Cr₂Hf₅WN₈ [Cm] / PBEsol (remark: not the ground state) / average Hf-site bond length (6 nearest neighbors) 2.226 Å
CsCl-type rubidium chloride, -1.2% biaxial strain in the (110) plane / MACE-MPA-0 (machine-learned potential) / total energy per atom referenced to zero strain 0.878 meV per atom / ⟨σ_∥⟩ (tension positive) -0.384 GPa
GaInAsSb [Pmm2], +2.4% uniaxial strain along [100], other dimensions held / PET-OMAD-S (machine-learned potential) / total energy per atom referenced to zero strain 4.315 meV per atom / uniaxial stress (+ tensile, − compressive) 1.948 GPa
Ge2ZrSiO6 [Pmm2] / SevenNet-0 (machine-learned potential) (remark: without LO-TO splitting) / highest optical phonon frequency at Γ 1001 cm^-1
Zn2SSe [P-4m2] / PBE+D4 / G_H 29.99 GPa / modulus of elasticity (Hill average) 78.76 GPa / C11 118.5 GPa / C12 33.88 GPa / C13 57.77 GPa
GeSi₂O₆ [C2], +0.5% biaxial strain in the (100) plane / LDA (remark: doubtful) / reciprocal of the direction-averaged inverse hole effective mass 3.528 m₀
Th2P2SeS [P21/m], at 2 GPa / MACE-MPA-0 (machine-learned potential) / volume 22 A^3/atom
AlF₃ (aluminum trifluoride) [Pm-3m] / GW (G0W0@LDA) / computed bandgap 12.5 eV; vs experiment: AlF3 (R-3c): band gap 11.0 eV (approximate value)
HfAl₂SrO₆ [R32] / PBE0@PBE / computed E_g^dir 6.178 eV
2H-SiC [P63mc], started as wurtzite / LDA / G_H 189.7 GPa / modulus of elasticity (Hill average) 445.8 GPa / C11 517.6 GPa / C12 113.7 GPa / C13 58.14 GPa; vs experiment: SiC (phase not stated): shear modulus 192 GPa (ceramic, armour-grade tile, density 3.154 g/cm3, ultrasonic), Young's modulus 430 GPa (bulk value)
Ga2B2N3P [Pmm2] / rev-vdW-DF2 / reciprocal of the direction-averaged inverse hole effective mass 1.129 m₀
PtMnSb [P-43m] / SCAN (remark: doubtful: it includes the strain energy of another functional's geometry) / relative energy vs. F-43m ordering 267.8 meV per atom
RuHfSr₂O₆ [C2/m], -2% biaxial strain in the (001) plane / MACE-MPA-0 (machine-learned potential) / total energy per atom referenced to zero strain 7.442 meV per atom / ⟨σ_∥⟩ (tension positive) -4.501 GPa
LaYO₃ (lanthanum yttriate) [P3m1] / PBE / C33 141.1 GPa / C44 62.37 GPa / Poisson's ratio ν_H in the Hill approximation 0.383 / longitudinal wave velocity of the polycrystalline aggregate 5.184 km s⁻¹ / transverse elastic wave velocity in the polycrystal 2.261 km s⁻¹ / θ_D from the mean sound velocity 306.8 K
FeTiSr₂O₆ [Fm-3m], +3% uniaxial strain along [110] / WC (remark: doubtful) / average DOS within approximately ±0.2 eV of the Fermi level 0.393 states/eV per atom / DOS spin polarization near E_F -72.67 % / maximum local spin moment 1.766 μ_B
WNb₂ZrN₄ [Cm] / r2SCAN / average DOS within approximately ±0.2 eV of the Fermi level 0.263 states/eV per atom